r²SCAN predicts that Na₇O₆P (space group P2₁, #4) has a ΔHf of -1.91 eV/atom. r²SCAN predicts that Zr₁₅Hf₄ScLiO₃₉ (space group P1, #1) has a rigidity modulus of 93 GPa and a Young modulus of 240 GPa.